We ran r2SCAN+rVV10 on a surface Co atom (bonded to H and 9 Co, and to C of the adsorbate; 0.1 Å above the adsorbate-free surface's top heavy atom) beside intact adsorbed AlEt3 on adsorbate-free Co (0001) facet (surface coverage 1.19 nm⁻²) (remark: partly dissociated, with a bond stretched by over 18%; at best metastable, as a reacted form is lower) and found that its Co–H bond length is 1.86 Å, its length of the shortest cobalt–cobalt bond is 2.42 Å, its maximum bond distance r_max(Co–Co) is 2.52 Å and its d(Co–C_ads) is 2.36 Å.